First-principles data

With r²SCAN, we obtain for a nitrogen interstitial (N<sub>i</sub>) in Hf<sub>3</sub>C<sub>2</sub>O [C2/m] (remark: with one O atom pushed out of its site, with the framework broken) a binding energy E<sub>b</sub> of one inserted N atom of 1.46 eV. Calculations on a nitrogen interstitial (N<sub>i</sub>) in VMoC [P3m1] with r²SCAN yield a binding energy E<sub>b</sub> of one inserted N atom of 0.61 eV, a ΔV<sub>rel</sub>(N_i) of 3.2 Å^3 and a change in total magnetization of the cell upon insertion of one N atom of 0.00 Bohr magnetons. Calculations on a nitrogen interstitial (N<sub>i</sub>) in Pd<sub>5</sub>Al<sub>2</sub>Si [Pbam] with r²SCAN yield a binding energy E<sub>b</sub> of one inserted N atom of -1.34 eV, a ΔV<sub>rel</sub>(N_i) of 9.6 Å^3 and a change in total magnetization of the cell upon insertion of one N atom of 0.00 Bohr magnetons. Calculations on interstitial N in MgHf3N4 [Pm-3m] with r²SCAN yield a binding energy E<sub>b</sub> of one inserted N atom of -2.96 eV, a ΔV<sub>rel</sub>(N_i) of 8.3 Å^3 and a change in total magnetization of the cell upon insertion of one N atom of 0.00 Bohr magnetons.